Calculated properties

crystal	space group	case	functional	result
MgV4GaC2	P-6m2	-	PET-OMAD-S (machine-learned potential)	c44 88.20 GPa; Poisson's ratio (Voigt–Reuss–Hill average) 0.237; longitudinal sound velocity vl (polycrystalline) 6.821 km/s; polycrystalline shear wave velocity 4.004 km/s; θD^el 574.0 K
HfSnSe₂Te₂	P3̄m1	neutral Sn on the Se site, supercell size: 24 atoms	r2SCAN+D3(BJ)	density of states N(E) averaged over approximately EF ± 0.4 eV 0.286 states/eV per atom